Simulation summary

We ran DFT-LDA on a free-standing 2D crystal of BrNZr (strained -2% along both in-plane axes) and found that its electron affinity is 4.5 eV. We ran DFT (PBEsol) on a sheet of Zr4S5Se3 and found that its ionization energy is 5.9 eV.